Computed values

LiPd2Sb (space group Fm-3m), neutral Li-on-Pd antisite, 32-atom cell, from the pure elements
functional: DFT (LDA)
remark: doubtful: it includes the strain energy of another functional's geometry
defect formation energy: -0.3 eV

Sc2InN3 (space group No. 71), neutral vacant nitrogen site (Va_N) (site 1 of 2), biaxially strained by +2.4% in the (001) plane ({110} in cubic notation), cell of 30 atoms, elemental reference states
functional: DFT-PBE
remark: doubtful: it includes the strain energy of another functional's geometry
defect formation energy: 2.9 eV

InGaSe2 (space group No. 187), neutral vacant indium site (Va_In), relative to the pure elements, supercell of 32 atoms
functional: PBE+D3(BJ)
remark: doubtful
defect formation energy: 2.5 eV

ZnS (space group Cm), neutral S vacancy (site 5 of 5), 30-atom cell, Zn-rich
functional: DFT-PBEsol
defect formation energy: 2.1 eV

Ti2CN (space group No. 166), neutral vacant titanium site (Va_Ti), biaxially strained by +1.5% in the (0001) plane ({111} in cubic notation), cell of 28 atoms, elemental reference states
functional: PET-OMat-S (machine-learned potential)
defect formation energy: 5.5 eV

Mg2Sc (space group No. 194), neutral vacant magnesium site (Va_Mg), 24-atom cell, Mg-rich growth conditions
functional: DFT-r2SCAN
defect formation energy: 1.3 eV

TiVP4O14 (space group No. 1), neutral oxygen self-interstitial (O_i), relative to the pure elements, supercell of 40 atoms
functional: DFT-PBE
defect formation energy: 2.0 eV

In2ScAlO6 (space group P-6m2), neutral Sc vacancy, 40-atom cell, from the pure elements
functional: DFT-PBE
remark: doubtful: it includes the strain energy of another functional's geometry
defect formation energy: 12.8 eV

GaAlPAs (space group No. 160), neutral vacant arsenic site (Va_As), relative to the pure elements, supercell of 28 atoms
functional: revTPSS
remark: doubtful: it includes the strain energy of another functional's geometry
defect formation energy: 3.6 eV

GeBi2Se4 (space group No. 160), neutral vacant bismuth site (Va_Bi) (site 2 of 2), relative to the pure elements, supercell of 28 atoms
functional: rev-vdW-DF2
remark: doubtful
defect formation energy: 1.7 eV

potassium tetrachloroplatinate (space group No. 123), neutral vacant potassium site (Va_K), relative to the pure elements, supercell of 28 atoms
functional: r²SCAN+D3(BJ)-ATM
defect formation energy: 4.8 eV

palladium silicide (space group No. 157), neutral vacant silicon site (Va_Si) (site 2 of 2), 27-atom cell, Si-rich growth conditions
functional: DFT-PBE
remark: doubtful: it includes the strain energy of another functional's geometry
defect formation energy: 2.1 eV

Pt6Ge2Si (space group P31m), neutral Si-on-Pt antisite (11-fold site), 27-atom cell, from the pure elements
functional: vdW-DF-cx
remark: doubtful: it includes the strain energy of another functional's geometry
defect formation energy: 1.1 eV

Ti4CN3 (space group No. 65), neutral vacant titanium site (Va_Ti) (next to 1 C and 5 N), relative to the pure elements, supercell of 32 atoms
functional: MACE-MPA-0 (machine-learned potential)
defect formation energy: 4.4 eV

NaLiNb2O6 (space group No. 146), neutral antisite sodium on the lithium sublattice (Na_Li), relative to the pure elements, supercell of 40 atoms
functional: MACE-MPA-0 (machine-learned potential)
defect formation energy: 0.3 eV

Al4N3P (space group No. 6), neutral vacant aluminum site (Va_Al) (site 4 of 4), 32-atom supercell, +1.5% in-plane biaxial strain, (001)-oriented in the ordered crystal's frame, pure-element reservoirs
functional: DFT (LDA)
remark: doubtful: it includes the strain energy of another functional's geometry
defect formation energy: 6.5 eV